Computed values

Hg on Ga's site in wurtzite GaN [P63mc] (charge -1) was studied in r²SCAN, where its average net Bader charge of 4 nitrogen atoms at a distance of 2.2 Å from the defect centre equals -1.53 e and its average net Bader charge of 11 gallium atoms at a distance of 3.2 Å from the defect centre equals 1.62 e.
An N atom (bonded to 6 Ti at 2.02 to 2.15 Å; 3.0 Å from the defect's centre; 2.1 Å into the electrode from the electrode's outer plane) at C on N's site (in the electrode's outer plane) in a stack of monoclinic HfO2(010) between TiN(001) electrodes was studied in r²SCAN (remark: one small model of the interface; the stack has a lower, rebuilt form), where its Bader charge on N in the ground state equals -1.83 e.